Calculated properties

rev-vdW-DF2 gives the reaction Hf(cyclo[C(CH2)CHCHCHCH])(CH3O)(MeCp)(CH3)* → Hf(CH3O)(MeCp)(CH3)* + cyclo[C(CH2)CHCHCHCH]* on Si-terminated HfSi(210) (axes b < c < a) a Hf-C distance in the transition state (breaking bond) of 2.55 Å, a magnitude of the transition state's imaginary frequency (rigid slab) of 154 cm-1, a net Bader charge on the adsorbate in the transition state of -1.13 e and a zero-point correction to the forward barrier of -0.01 eV.